Within N12, lithium thallium sulfide (LiTlS) (space group #156) is found to have a formation energy of -0.63 eV atom⁻¹.

Within HSE06, Ga$_5$N$_4$As (space group #44) is found to have a formation energy of -0.33 eV atom⁻¹.

tungsten silicide (W$_2$Si) (space group #140) was studied in r²SCAN+SOC, where its formation energy equals -0.12 eV atom⁻¹.

defect chalcopyrite CdAl$_2$Te$_4$ was studied in WC (remark: doubtful: it includes the strain energy of another functional's geometry), where its formation energy equals -0.42 eV atom⁻¹.

lutetium scandium selenide (LuScSe$_2$) (space group #160) was studied in r2SCAN, where its formation energy equals -1.81 eV atom⁻¹.

Within r²SCAN+D3(BJ), cesium rubidium potassium hydride (CsRb$_2$KH$_4$) (space group #65) is found to have a formation energy of -0.29 eV atom⁻¹.

Within PBEsol, calcium indium chloride (CaInCl$_3$) (space group #63) is found to have a formation energy of -1.81 eV atom⁻¹.

potassium strontium bismuth iodide (KSrBiI$_6$) (space group #149) was studied in r²SCAN+SOC, where its formation energy equals -1.37 eV atom⁻¹.

Cd2SnSiP4 (space group I-42m) was studied in SG4, where its formation energy equals -0.07 eV atom⁻¹.

Within r2SCAN, GaAlPAs (space group #160) is found to have a formation energy of -0.57 eV atom⁻¹.

ZnMg4Se2Te3 (space group I-4m2) was studied in LDA (remark: doubtful: it includes the strain energy of another functional's geometry), where its formation energy equals -0.88 eV atom⁻¹.

the Ca-Ru compound Ca$_2$Ru (space group #225) was studied in mBEEF, where its formation energy equals 0.54 eV atom⁻¹.

Pb$_4$Zn$_2$Se$_5$Te (space group #164) was studied in r²SCAN+SOC, where its formation energy equals -0.48 eV atom⁻¹.

Within r2SCAN, scandium aluminum nitride (Sc$_5$AlN$_6$) (space group #164) is found to have a formation energy of -2.05 eV atom⁻¹.

Within PBEsol, strontium gold phosphide (Sr$_2$AuP) (space group #225) is found to have a formation energy of -0.89 eV atom⁻¹.

Within SevenNet-l3i5 (machine-learned potential), BaCdTe2 (space group I-4m2) is found to have a formation energy of -1.07 eV atom⁻¹.

BaPt4Zn (space group F-43m) was studied in rSCAN (remark: doubtful: it includes the strain energy of another functional's geometry), where its formation energy equals -0.44 eV atom⁻¹.

Within PBEsol, calcium ruthenium rhodium phosphide (CaRuRhP$_2$) (space group #119) is found to have a formation energy of -1.02 eV atom⁻¹.

Within MACE-MPA-0 (machine-learned potential), hafnium zinc nitride (Hf$_2$ZnN) (space group #194) is found to have a formation energy of -1.01 eV atom⁻¹.

Ti$_4$ZnC$_2$Sb (space group #187) was studied in PET-OMat-S (machine-learned potential), where its formation energy equals -0.63 eV atom⁻¹.

ordered HfGa$_{0.5}$Al$_{0.5}$ (space group #225) was studied in LDA, where its formation energy equals -0.25 eV atom⁻¹.

Within PBEsol, the Ca-Ti-Ir compound CaTi$_2$Ir$_3$ (space group #123) is found to have a formation energy of -0.70 eV atom⁻¹.

Within PBEsol, SrCaO4 (space group C2) is found to have a formation energy of -2.05 eV atom⁻¹.

sodium rubidium potassium arsenide (NaRbKAs) (space group #216) was studied in PBEsol, where its formation energy equals -0.17 eV atom⁻¹.